First-principles data

1. ordered Sc0.25In0.5Al0.25N (Pmmm): DFT (PBEsol) (remark: doubtful: the cell and its end members may not have kept one structure) E_mix (ref. Sc3AlN4 and In3AlN4, both Pmmm) 58.58 meV atom⁻¹